Relaxed structures from a DFT study of Zr(NMe2)4 adsorbed on Ge(100)-(2×1), with one OH and one H on each dimer, and every OH on the same side of the row

They can include metastable forms and reference structures, such as a clean host or a free molecule. Learned potentials proposed many of the starting structures, and made any amorphous part.

A slab (C8Ge56H48N4O4Zr), relaxed in r2SCAN+rVV10 with the first 32 atoms held:
121
Lattice="11.3135 0 0 0 11.3135 0 0 0 35" pbc="T T F"
H 3.679 0.85 5.012
H 9.329 0.845 5
H 4.81 1.982 5.005
H 10.466 1.981 5.005
H 0.845 3.673 5
H 6.507 3.678 5.011
H 1.98 4.81 5.005
H 7.639 4.811 5.005
H 3.673 6.502 5
H 9.335 6.507 5.012
H 4.809 7.638 5.005
H 10.467 7.639 5.005
H 0.85 9.335 5.012
H 6.502 9.33 5
H 1.982 10.467 5.005
H 7.637 10.466 5.005
Ge 2.828 0 5.94
Ge 8.485 0 5.94
Ge 0 2.828 5.94
Ge 5.657 2.828 5.94
Ge 2.828 5.657 5.94
Ge 8.485 5.657 5.94
Ge 0 8.485 5.94
Ge 5.657 8.485 5.94
Ge 1.414 1.414 7.354
Ge 7.071 1.414 7.354
Ge 4.243 4.243 7.354
Ge 9.899 4.243 7.354
Ge 1.414 7.071 7.354
Ge 7.071 7.071 7.354
Ge 4.243 9.899 7.354
Ge 9.899 9.899 7.354
Ge 11.295 0.021 8.761
Ge 2.804 2.848 8.759
Ge 8.516 2.809 8.757
Ge 0.01 5.635 8.76
Ge 5.639 5.682 8.759
Ge 2.851 8.477 8.763
Ge 8.46 8.503 8.763
Ge 5.673 11.283 8.759
Ge 4.229 1.397 10.084
Ge 7.093 4.258 10.081
Ge 9.889 7.066 10.099
Ge 1.421 9.915 10.104
Ge 1.402 4.237 10.244
Ge 4.255 7.088 10.245
Ge 9.902 1.411 10.251
Ge 7.061 9.889 10.255
Ge 5.692 2.798 11.394
Ge 0.013 8.472 11.44
Ge 2.821 0.017 11.505
Ge 8.478 5.664 11.499
Ge 11.307 2.826 11.719
Ge 2.824 5.673 11.661
Ge 5.655 8.487 11.746
Ge 8.484 11.3 11.692
Ge 4.331 4.162 12.871
Ge 7.004 1.481 12.985
Ge 9.83 4.311 13.029
Ge 1.353 7.139 12.992
Ge 9.963 9.797 12.969
Ge 1.464 1.363 13.075
Ge 7.148 7.01 13.085
Ge 4.161 9.979 13.053
Ge 3.419 2.354 14.206
Ge 6.17 5.054 14.199
Ge 5.147 0.546 14.271
Ge 7.973 3.314 14.274
Ge 10.841 6.154 14.272
Ge 9.08 7.941 14.306
Ge 2.28 9.001 14.277
Ge 0.49 10.761 14.255
H 5.259 7.739 15.526
H 6.229 9.225 15.477
H 5.51 0.274 15.739
H 8.299 2.909 15.715
H 11.274 5.801 15.701
H 2.585 8.626 15.733
O 3.274 3.171 15.821
O 5.476 5.388 15.865
O 0 11.21 15.923
O 8.859 8.502 15.972
H 4.753 4.762 16.061
C 5.658 8.551 16.139
H 10.657 10.582 16.255
H 8.014 8.162 16.412
H 2.955 2.594 16.524
H 4.805 9.137 16.517
H 3.421 6.772 16.931
H 9.546 4.473 16.978
H 2.434 5.324 17.142
N 6.489 8.044 17.217
H 9.16 6.17 17.319
H 7.329 9.965 17.544
C 9.101 5.153 17.721
C 3.07 6.05 17.676
H 8.001 2.697 17.919
N 7.736 4.796 18.024
Zr 6.136 6.088 18.06
C 6.834 9.159 18.104
N 4.184 5.417 18.347
H 2.421 6.595 18.381
C 7.626 3.477 18.601
H 9.747 5.11 18.613
H 5.94 9.588 18.579
H 6.581 3.236 18.824
H 7.51 8.825 18.891
H 3.165 3.678 19.003
C 3.745 4.531 19.396
H 8.197 3.389 19.538
H 4.599 4.129 19.947
N 6.418 6.611 20.045
H 3.098 5.046 20.123
H 4.525 7.528 20.08
H 8.318 5.807 20.403
C 5.395 7.376 20.727
C 7.557 6.403 20.908
H 5.762 8.368 21.034
H 8.019 7.356 21.213
H 5.045 6.867 21.639
H 7.273 5.882 21.836

A slab (C8Ge56H48N4O4Zr), relaxed in r2SCAN+rVV10 with the first 32 atoms held:
121
Lattice="11.3135 0 0 0 11.3135 0 0 0 35" pbc="T T F"
H 3.679 0.85 5.012
H 9.329 0.845 5
H 4.81 1.982 5.005
H 10.466 1.981 5.005
H 0.845 3.673 5
H 6.507 3.678 5.011
H 1.98 4.81 5.005
H 7.639 4.811 5.005
H 3.673 6.502 5
H 9.335 6.507 5.012
H 4.809 7.638 5.005
H 10.467 7.639 5.005
H 0.85 9.335 5.012
H 6.502 9.33 5
H 1.982 10.467 5.005
H 7.637 10.466 5.005
Ge 2.828 0 5.94
Ge 8.485 0 5.94
Ge 0 2.828 5.94
Ge 5.657 2.828 5.94
Ge 2.828 5.657 5.94
Ge 8.485 5.657 5.94
Ge 0 8.485 5.94
Ge 5.657 8.485 5.94
Ge 1.414 1.414 7.354
Ge 7.071 1.414 7.354
Ge 4.243 4.243 7.354
Ge 9.899 4.243 7.354
Ge 1.414 7.071 7.354
Ge 7.071 7.071 7.354
Ge 4.243 9.899 7.354
Ge 9.899 9.899 7.354
Ge 11.292 0.017 8.754
Ge 8.493 2.816 8.761
Ge 2.809 2.853 8.751
Ge 0.018 5.643 8.77
Ge 5.633 5.684 8.759
Ge 2.858 8.454 8.76
Ge 8.467 8.499 8.758
Ge 5.681 11.291 8.767
Ge 4.249 1.433 10.084
Ge 7.062 4.26 10.099
Ge 9.888 7.072 10.113
Ge 1.414 9.886 10.077
Ge 9.886 1.404 10.229
Ge 1.435 4.251 10.245
Ge 4.255 7.071 10.267
Ge 7.071 9.873 10.252
Ge 2.851 11.292 11.416
Ge 5.652 2.849 11.469
Ge 8.476 5.653 11.491
Ge 0.012 8.48 11.47
Ge 11.305 2.83 11.647
Ge 2.86 5.651 11.73
Ge 8.478 11.294 11.688
Ge 5.679 8.462 11.75
Ge 1.475 1.334 12.902
Ge 7.003 1.485 12.962
Ge 9.833 4.277 12.976
Ge 1.36 7.136 13.018
Ge 9.967 9.822 13.015
Ge 4.178 9.979 13.002
Ge 4.353 4.185 13.079
Ge 7.159 6.969 13.107
Ge 5.109 0.576 14.213
Ge 3.296 2.29 14.19
Ge 7.985 3.304 14.22
Ge 10.819 6.119 14.242
Ge 0.547 10.815 14.21
Ge 9.082 7.927 14.29
Ge 2.308 9.031 14.256
Ge 6.13 5.199 14.503
H 4.065 6.92 14.887
O 4.78 6.511 15.389
H 8.543 2.685 15.521
H 5.426 0.354 15.695
H 11.141 5.716 15.69
H 2.732 8.685 15.695
O 0.255 0.15 15.873
O 2.744 2.684 15.867
O 8.863 8.412 16.004
H 5.304 9.222 16.029
H 2.017 2.097 16.115
H 8.39 5.543 16.186
H 6.149 2.878 16.331
H 8.002 8.155 16.392
H 6.834 10.045 16.359
H 10.986 10.882 16.374
N 6.355 5.003 16.504
H 4.638 3.768 16.585
H 1.434 6.971 16.697
H 2.497 5.564 16.824
C 5.985 9.531 16.83
C 5.696 3.73 16.856
C 7.764 5.074 16.95
H 8.179 4.088 17.161
C 2.132 6.445 17.365
H 5.454 10.27 17.448
Zr 5.185 6.731 17.508
N 6.425 8.385 17.607
N 3.219 7.304 17.775
H 2.024 9.045 17.849
H 5.761 3.535 17.926
H 7.845 5.687 17.853
H 1.545 6.085 18.224
H 8.164 9.335 18.335
C 2.742 8.48 18.465
C 7.285 8.793 18.706
H 3.566 9.161 18.7
H 6.967 4.204 19.31
H 7.628 7.919 19.261
N 5.708 5.897 19.353
H 2.233 8.227 19.408
H 6.757 9.46 19.404
H 4.657 7.647 19.942
C 6.403 4.817 20.01
C 5.109 6.749 20.372
H 5.714 4.155 20.558
H 7.122 5.204 20.749
H 4.321 6.232 20.939
H 5.868 7.095 21.09

A slab (C8Ge56H48N4O4Zr), relaxed in r2SCAN+rVV10 with the first 32 atoms held:
121
Lattice="11.3135 0 0 0 11.3135 0 0 0 35" pbc="T T F"
H 3.679 0.85 5.012
H 9.329 0.845 5
H 4.81 1.982 5.005
H 10.466 1.981 5.005
H 0.845 3.673 5
H 6.507 3.678 5.011
H 1.98 4.81 5.005
H 7.639 4.811 5.005
H 3.673 6.502 5
H 9.335 6.507 5.012
H 4.809 7.638 5.005
H 10.467 7.639 5.005
H 0.85 9.335 5.012
H 6.502 9.33 5
H 1.982 10.467 5.005
H 7.637 10.466 5.005
Ge 2.828 0 5.94
Ge 8.485 0 5.94
Ge 0 2.828 5.94
Ge 5.657 2.828 5.94
Ge 2.828 5.657 5.94
Ge 8.485 5.657 5.94
Ge 0 8.485 5.94
Ge 5.657 8.485 5.94
Ge 1.414 1.414 7.354
Ge 7.071 1.414 7.354
Ge 4.243 4.243 7.354
Ge 9.899 4.243 7.354
Ge 1.414 7.071 7.354
Ge 7.071 7.071 7.354
Ge 4.243 9.899 7.354
Ge 9.899 9.899 7.354
Ge 11.295 0.022 8.761
Ge 2.804 2.848 8.759
Ge 8.515 2.81 8.757
Ge 0.01 5.635 8.76
Ge 5.639 5.682 8.759
Ge 2.85 8.477 8.763
Ge 8.46 8.503 8.763
Ge 5.672 11.283 8.759
Ge 4.228 1.397 10.084
Ge 7.093 4.258 10.082
Ge 9.888 7.065 10.099
Ge 1.421 9.915 10.104
Ge 1.401 4.237 10.244
Ge 4.255 7.088 10.246
Ge 9.902 1.411 10.252
Ge 7.06 9.888 10.255
Ge 5.691 2.798 11.395
Ge 0.012 8.473 11.439
Ge 2.821 0.016 11.505
Ge 8.478 5.664 11.5
Ge 11.307 2.827 11.72
Ge 2.823 5.673 11.661
Ge 5.655 8.487 11.746
Ge 8.483 11.3 11.692
Ge 4.33 4.162 12.871
Ge 7.004 1.481 12.985
Ge 9.83 4.312 13.031
Ge 1.351 7.139 12.991
Ge 9.962 9.798 12.97
Ge 1.464 1.363 13.075
Ge 7.146 7.01 13.086
Ge 4.16 9.978 13.053
Ge 3.419 2.354 14.207
Ge 6.169 5.053 14.2
Ge 5.147 0.545 14.271
Ge 7.973 3.313 14.275
Ge 10.84 6.156 14.273
Ge 9.077 7.942 14.307
Ge 2.279 9.001 14.276
Ge 0.489 10.761 14.255
H 5.248 7.729 15.528
H 6.214 9.218 15.477
H 5.51 0.272 15.739
H 8.298 2.907 15.716
H 11.279 5.804 15.7
H 2.582 8.624 15.733
O 3.272 3.169 15.822
O 5.476 5.382 15.867
O 0 11.211 15.923
O 8.85 8.507 15.971
H 4.753 4.756 16.062
C 5.646 8.542 16.14
H 10.657 10.586 16.256
H 8.007 8.164 16.409
H 2.957 2.591 16.525
H 4.793 9.126 16.52
H 9.552 4.483 16.961
H 3.418 6.764 16.955
H 2.436 5.311 17.157
N 6.482 8.038 17.216
H 9.158 6.181 17.291
H 7.311 9.963 17.545
C 9.11 5.168 17.703
C 3.073 6.033 17.695
H 8.033 2.706 17.939
N 7.75 4.804 18.022
Zr 6.139 6.08 18.062
C 6.823 9.152 18.105
N 4.192 5.396 18.353
H 2.427 6.57 18.409
C 7.657 3.491 18.614
H 9.766 5.137 18.588
H 5.928 9.577 18.584
H 6.616 3.244 18.849
H 7.503 8.822 18.889
H 3.184 3.645 18.995
C 3.762 4.496 19.394
H 8.236 3.419 19.549
H 4.62 4.093 19.938
N 6.418 6.606 20.047
H 3.115 5.001 20.13
H 4.496 7.456 20.117
H 8.352 5.871 20.372
C 5.382 7.336 20.747
C 7.579 6.439 20.89
H 5.721 8.341 21.046
H 8.012 7.409 21.187
H 5.07 6.818 21.667
H 7.331 5.909 21.823

A slab (C8Ge56H48N4O4Zr), relaxed in r2SCAN+rVV10 with the first 32 atoms held:
121
Lattice="11.3135 0 0 0 11.3135 0 0 0 35" pbc="T T F"
H 3.679 0.85 5.012
H 9.329 0.845 5
H 4.81 1.982 5.005
H 10.466 1.981 5.005
H 0.845 3.673 5
H 6.507 3.678 5.011
H 1.98 4.81 5.005
H 7.639 4.811 5.005
H 3.673 6.502 5
H 9.335 6.507 5.012
H 4.809 7.638 5.005
H 10.467 7.639 5.005
H 0.85 9.335 5.012
H 6.502 9.33 5
H 1.982 10.467 5.005
H 7.637 10.466 5.005
Ge 2.828 0 5.94
Ge 8.485 0 5.94
Ge 0 2.828 5.94
Ge 5.657 2.828 5.94
Ge 2.828 5.657 5.94
Ge 8.485 5.657 5.94
Ge 0 8.485 5.94
Ge 5.657 8.485 5.94
Ge 1.414 1.414 7.354
Ge 7.071 1.414 7.354
Ge 4.243 4.243 7.354
Ge 9.899 4.243 7.354
Ge 1.414 7.071 7.354
Ge 7.071 7.071 7.354
Ge 4.243 9.899 7.354
Ge 9.899 9.899 7.354
Ge 11.294 0.016 8.758
Ge 8.493 2.811 8.764
Ge 2.81 2.852 8.755
Ge 0.021 5.645 8.761
Ge 5.635 5.681 8.761
Ge 2.85 8.457 8.763
Ge 8.464 8.505 8.759
Ge 5.682 11.293 8.76
Ge 4.253 1.425 10.083
Ge 7.059 4.25 10.105
Ge 9.902 7.082 10.096
Ge 1.408 9.886 10.091
Ge 9.886 1.401 10.235
Ge 1.43 4.257 10.24
Ge 7.066 9.887 10.25
Ge 4.251 7.072 10.261
Ge 2.858 11.289 11.422
Ge 5.631 2.85 11.483
Ge 8.493 5.662 11.458
Ge 11.304 8.492 11.488
Ge 0 2.829 11.646
Ge 2.844 5.66 11.725
Ge 5.668 8.477 11.731
Ge 8.48 11.292 11.702
Ge 1.489 1.341 12.898
Ge 6.988 1.472 12.977
Ge 9.857 4.302 12.967
Ge 7.154 6.977 13.037
Ge 1.353 7.147 13.018
Ge 4.176 9.98 13.024
Ge 4.302 4.184 13.087
Ge 9.936 9.813 13.06
Ge 3.299 2.268 14.24
Ge 8.022 3.295 14.21
Ge 0.545 10.83 14.191
Ge 5.121 0.561 14.259
Ge 6.255 5.071 14.306
Ge 10.831 6.129 14.257
Ge 9.051 7.882 14.319
Ge 2.285 9.036 14.26
H 5.279 7.908 15.407
H 6.328 9.338 15.413
H 8.431 2.904 15.644
H 5.482 0.288 15.726
H 11.177 5.731 15.702
H 2.588 8.733 15.734
O 0.306 0.228 15.844
H 3.579 6.284 15.791
O 2.725 2.548 15.923
O 6.002 5.479 15.988
C 5.644 8.73 16.029
H 1.999 1.936 16.111
O 8.827 8.219 16.056
H 4.788 9.37 16.282
H 2.628 4.912 16.39
H 7.906 8.075 16.408
H 11.194 10.915 16.44
C 2.993 5.919 16.638
H 2.116 6.578 16.739
H 7.967 4.927 16.866
N 6.31 8.224 17.213
H 7.394 10.005 17.54
H 6.799 3.135 17.739
Zr 5.82 6.268 17.842
N 7.87 4.934 17.88
N 3.781 5.915 17.858
H 9.27 6.491 17.989
H 8.527 2.914 18.085
C 6.716 9.324 18.075
H 9.967 4.874 18.24
C 7.651 3.539 18.288
C 9.1 5.513 18.442
H 5.856 9.918 18.418
H 2.531 4.466 18.742
C 2.971 5.45 18.964
H 7.245 8.945 18.951
H 2.134 6.137 19.173
H 7.431 3.495 19.354
H 8.993 5.635 19.518
H 4.734 7.865 19.5
H 3.567 5.353 19.872
N 6.134 6.32 19.907
C 5.275 7.413 20.345
H 7.404 4.887 20.77
H 5.848 8.216 20.828
C 6.769 5.725 21.052
H 4.507 7.073 21.056
H 7.398 6.449 21.595
H 6.029 5.349 21.776

A slab (C8Ge56H48N4O4Zr), relaxed in r2SCAN+rVV10 with the first 32 atoms held:
121
Lattice="11.3135 0 0 0 11.3135 0 0 0 35" pbc="T T F"
H 3.679 0.85 5.012
H 9.329 0.845 5
H 4.81 1.982 5.005
H 10.466 1.981 5.005
H 0.845 3.673 5
H 6.507 3.678 5.011
H 1.98 4.81 5.005
H 7.639 4.811 5.005
H 3.673 6.502 5
H 9.335 6.507 5.012
H 4.809 7.638 5.005
H 10.467 7.639 5.005
H 0.85 9.335 5.012
H 6.502 9.33 5
H 1.982 10.467 5.005
H 7.637 10.466 5.005
Ge 2.828 0 5.94
Ge 8.485 0 5.94
Ge 0 2.828 5.94
Ge 5.657 2.828 5.94
Ge 2.828 5.657 5.94
Ge 8.485 5.657 5.94
Ge 0 8.485 5.94
Ge 5.657 8.485 5.94
Ge 1.414 1.414 7.354
Ge 7.071 1.414 7.354
Ge 4.243 4.243 7.354
Ge 9.899 4.243 7.354
Ge 1.414 7.071 7.354
Ge 7.071 7.071 7.354
Ge 4.243 9.899 7.354
Ge 9.899 9.899 7.354
Ge 11.289 0.018 8.762
Ge 8.495 2.799 8.763
Ge 2.809 2.853 8.758
Ge 0.025 5.648 8.76
Ge 5.635 5.673 8.762
Ge 2.838 8.457 8.761
Ge 8.468 8.51 8.759
Ge 5.689 11.301 8.758
Ge 4.262 1.432 10.083
Ge 7.055 4.226 10.1
Ge 9.917 7.095 10.095
Ge 1.395 9.882 10.095
Ge 1.416 4.249 10.244
Ge 4.231 7.059 10.247
Ge 7.089 9.914 10.249
Ge 9.885 1.401 10.254
Ge 8.524 5.628 11.41
Ge 2.866 11.285 11.395
Ge 5.635 2.842 11.515
Ge 11.286 8.516 11.524
Ge 11.309 2.825 11.673
Ge 2.818 5.652 11.727
Ge 5.66 8.491 11.659
Ge 8.492 11.308 11.756
Ge 1.508 1.316 12.882
Ge 7.168 6.996 12.887
Ge 6.988 1.486 13.046
Ge 9.846 4.312 13
Ge 1.332 7.143 13.025
Ge 4.19 9.967 12.974
Ge 4.272 4.178 13.103
Ge 9.964 9.853 13.153
Ge 6.236 5.182 14.201
Ge 2.355 8.989 14.247
Ge 5.121 0.498 14.278
Ge 3.301 2.229 14.262
Ge 7.968 3.374 14.252
Ge 10.796 6.16 14.289
Ge 8.972 7.89 14.27
Ge 0.645 10.828 14.271
H 5.445 0.091 15.724
H 8.308 3.106 15.724
H 11.146 5.769 15.734
H 2.779 8.626 15.679
O 6.066 5.945 15.842
O 0.579 0.29 15.879
O 2.677 2.507 15.923
O 8.328 8.162 15.931
H 8.31 10.682 15.974
H 1.975 1.847 16.076
H 7.603 7.535 16.085
H 9.456 0.695 16.261
H 7.715 0.969 16.468
H 5.695 5.343 16.497
C 8.522 0.238 16.616
H 0.544 10.953 16.674
H 0.589 8.353 16.832
H 0.312 3.316 16.945
H 9.915 2.915 17.183
H 10.255 8.8 17.323
C 10.845 3.151 17.703
C 11.294 8.759 17.657
H 2.499 9.643 17.724
H 7.205 9.612 17.895
N 8.632 11.157 18.007
N 0.45 10.077 18.062
H 10.697 4.103 18.235
H 6.561 11.182 18.409
H 0.048 8.027 18.477
C 1.834 10.028 18.511
C 7.429 10.512 18.484
N 11.199 2.086 18.614
H 1.97 2.492 18.63
H 2.193 11.028 18.77
Zr 10.427 0.215 18.893
C 1.124 2.356 19.319
H 1.96 9.38 19.39
H 7.537 10.224 19.532
H 1.048 3.262 19.938
H 1.375 1.53 19.998
H 9.746 9.173 20.25
N 10.301 11.102 20.889
C 9.943 9.728 21.177
H 10.745 9.195 21.709
H 10.864 1.573 21.823
H 9.034 9.66 21.793
C 10.597 0.547 22.081
H 0.118 0.108 22.649
H 9.732 0.587 22.757

A slab (C8Ge56H48N4O4Zr), relaxed in r2SCAN+rVV10 with the first 32 atoms held:
121
Lattice="11.3135 0 0 0 11.3135 0 0 0 35" pbc="T T F"
H 3.679 0.85 5.012
H 9.329 0.845 5
H 4.81 1.982 5.005
H 10.466 1.981 5.005
H 0.845 3.673 5
H 6.507 3.678 5.011
H 1.98 4.81 5.005
H 7.639 4.811 5.005
H 3.673 6.502 5
H 9.335 6.507 5.012
H 4.809 7.638 5.005
H 10.467 7.639 5.005
H 0.85 9.335 5.012
H 6.502 9.33 5
H 1.982 10.467 5.005
H 7.637 10.466 5.005
Ge 2.828 0 5.94
Ge 8.485 0 5.94
Ge 0 2.828 5.94
Ge 5.657 2.828 5.94
Ge 2.828 5.657 5.94
Ge 8.485 5.657 5.94
Ge 0 8.485 5.94
Ge 5.657 8.485 5.94
Ge 1.414 1.414 7.354
Ge 7.071 1.414 7.354
Ge 4.243 4.243 7.354
Ge 9.899 4.243 7.354
Ge 1.414 7.071 7.354
Ge 7.071 7.071 7.354
Ge 4.243 9.899 7.354
Ge 9.899 9.899 7.354
Ge 11.294 0.019 8.759
Ge 2.808 2.848 8.759
Ge 8.501 2.812 8.762
Ge 0.017 5.64 8.759
Ge 5.638 5.68 8.761
Ge 2.852 8.463 8.761
Ge 8.463 8.506 8.761
Ge 5.679 11.29 8.758
Ge 4.247 1.413 10.087
Ge 7.072 4.252 10.099
Ge 9.896 7.072 10.095
Ge 1.416 9.896 10.091
Ge 9.892 1.407 10.243
Ge 1.415 4.246 10.24
Ge 4.253 7.078 10.254
Ge 7.066 9.895 10.252
Ge 5.657 2.827 11.457
Ge 8.489 5.662 11.476
Ge 0.002 8.483 11.46
Ge 2.847 11.298 11.454
Ge 11.306 2.829 11.682
Ge 2.835 5.658 11.692
Ge 5.67 8.482 11.73
Ge 8.481 11.305 11.705
Ge 1.482 1.343 12.965
Ge 7.004 1.491 13.003
Ge 4.322 4.188 13
Ge 9.835 4.302 13.004
Ge 7.153 6.994 13.047
Ge 1.351 7.137 12.996
Ge 9.958 9.812 13.014
Ge 4.177 9.972 13.035
Ge 3.353 2.3 14.209
Ge 0.534 10.793 14.221
Ge 5.136 0.549 14.264
Ge 7.983 3.335 14.27
Ge 6.196 5.103 14.291
Ge 10.827 6.146 14.257
Ge 9.063 7.921 14.296
Ge 2.292 9.004 14.262
H 5.318 7.862 15.43
H 6.36 9.298 15.548
H 5.476 0.273 15.737
H 8.37 2.942 15.705
H 11.205 5.781 15.704
H 2.597 8.643 15.727
O 0.193 0.083 15.89
O 2.894 2.744 15.914
O 5.703 5.485 15.918
O 8.846 8.409 15.998
C 5.687 8.632 16.111
H 2.21 2.139 16.227
H 3.235 6.111 16.348
H 8.011 8.061 16.406
H 4.832 9.249 16.429
H 10.909 10.797 16.352
H 4.063 4.077 17.119
H 1.968 5.135 17.113
N 6.361 8.029 17.247
C 2.894 5.688 17.294
H 7.454 9.77 17.742
N 3.943 4.8 17.83
H 9.744 4.984 17.848
Zr 5.989 6.049 17.869
H 8.168 3.057 17.96
H 2.696 6.49 18.006
C 6.748 9.064 18.2
H 9.151 6.593 18.282
H 6.496 3.363 18.425
N 7.705 5.082 18.379
C 9.069 5.53 18.524
H 5.878 9.643 18.544
C 7.535 3.669 18.619
H 2.584 3.557 18.886
H 4.022 8.117 19.029
C 3.491 4.146 19.064
H 7.225 8.621 19.075
H 4.271 3.486 19.444
H 9.44 5.381 19.55
H 7.764 3.39 19.66
H 3.288 4.905 19.818
N 5.334 6.657 19.782
C 4.296 7.64 19.977
H 3.374 7.213 20.414
H 4.618 8.442 20.661
H 6.55 5.373 20.908
C 5.747 6.099 21.049
H 4.92 5.591 21.577
H 6.117 6.879 21.734

A slab (C8Ge56H48N4O4Zr), relaxed in r2SCAN+rVV10 with the first 32 atoms held:
121
Lattice="11.3135 0 0 0 11.3135 0 0 0 35" pbc="T T F"
H 3.679 0.85 5.012
H 9.329 0.845 5
H 4.81 1.982 5.005
H 10.466 1.981 5.005
H 0.845 3.673 5
H 6.507 3.678 5.011
H 1.98 4.81 5.005
H 7.639 4.811 5.005
H 3.673 6.502 5
H 9.335 6.507 5.012
H 4.809 7.638 5.005
H 10.467 7.639 5.005
H 0.85 9.335 5.012
H 6.502 9.33 5
H 1.982 10.467 5.005
H 7.637 10.466 5.005
Ge 2.828 0 5.94
Ge 8.485 0 5.94
Ge 0 2.828 5.94
Ge 5.657 2.828 5.94
Ge 2.828 5.657 5.94
Ge 8.485 5.657 5.94
Ge 0 8.485 5.94
Ge 5.657 8.485 5.94
Ge 1.414 1.414 7.354
Ge 7.071 1.414 7.354
Ge 4.243 4.243 7.354
Ge 9.899 4.243 7.354
Ge 1.414 7.071 7.354
Ge 7.071 7.071 7.354
Ge 4.243 9.899 7.354
Ge 9.899 9.899 7.354
Ge 11.294 0.017 8.761
Ge 2.81 2.848 8.756
Ge 8.501 2.81 8.763
Ge 0.019 5.641 8.759
Ge 5.636 5.681 8.761
Ge 2.848 8.465 8.763
Ge 8.464 8.505 8.76
Ge 5.682 11.288 8.757
Ge 4.247 1.41 10.08
Ge 7.071 4.252 10.097
Ge 9.902 7.078 10.094
Ge 1.409 9.894 10.1
Ge 9.891 1.403 10.245
Ge 1.42 4.248 10.238
Ge 4.252 7.08 10.254
Ge 7.069 9.892 10.252
Ge 5.655 2.823 11.451
Ge 8.494 5.665 11.464
Ge 11.309 8.485 11.48
Ge 2.849 11.299 11.45
Ge 0 2.827 11.672
Ge 2.833 5.665 11.695
Ge 5.667 8.485 11.73
Ge 8.485 11.294 11.711
Ge 1.484 1.344 12.959
Ge 6.999 1.479 12.994
Ge 4.316 4.181 12.995
Ge 9.851 4.309 12.984
Ge 7.163 7 13.037
Ge 1.351 7.139 13.012
Ge 9.948 9.805 13.049
Ge 4.175 9.979 13.034
Ge 3.342 2.307 14.22
Ge 8.011 3.317 14.235
Ge 6.228 5.076 14.231
Ge 0.542 10.8 14.225
Ge 5.128 0.556 14.268
Ge 10.829 6.138 14.269
Ge 9.052 7.902 14.335
Ge 2.299 9.008 14.271
H 5.264 7.972 15.408
H 6.341 9.378 15.521
H 5.475 0.281 15.736
H 8.387 2.961 15.685
H 11.201 5.739 15.707
H 2.624 8.657 15.731
O 0.233 0.127 15.888
O 2.858 2.761 15.915
O 5.771 5.423 15.891
O 8.8 8.307 16.041
C 5.663 8.724 16.098
H 2.12 2.203 16.195
H 7.906 8.042 16.425
H 4.821 9.351 16.428
H 10.987 10.838 16.392
H 6.11 2.942 16.728
H 2.606 5.453 16.908
H 1.834 7.007 17.247
N 6.346 8.09 17.207
H 4.004 3.651 17.404
H 8.3 5.436 17.611
Zr 5.575 6.135 17.714
C 2.422 6.192 17.695
H 7.444 9.829 17.725
C 5.802 2.829 17.767
H 5.455 1.8 17.924
N 4.759 3.814 18.074
C 6.762 9.092 18.176
N 3.663 6.671 18.258
H 6.668 3.01 18.408
H 1.778 5.718 18.454
H 5.906 9.655 18.583
C 8.306 5.564 18.702
H 2.95 8.592 18.806
H 9.003 6.387 18.919
H 7.285 8.616 19.008
H 8.729 4.643 19.134
N 6.971 5.837 19.195
C 3.46 7.715 19.236
C 4.231 3.605 19.426
H 3.846 2.587 19.562
H 3.437 4.324 19.623
H 4.419 8.063 19.639
H 5.034 3.77 20.147
H 2.853 7.369 20.087
C 6.932 6.022 20.622
H 7.59 6.843 20.95
H 5.917 6.256 20.954
H 7.258 5.119 21.164
